Within DFT (r2SCAN), Si: silicon with 2 Pt and 2 H added, in charge state −2, structure e179a9 is found to have an energy change from the start of -0.19 eV.

Within PBEsol, HfO2: monoclinic HfO2 with 1 Ti added, and 1 Hf and 1 O removed, structure 3d77a7 is found to have an energy change from the start of -0.57 eV.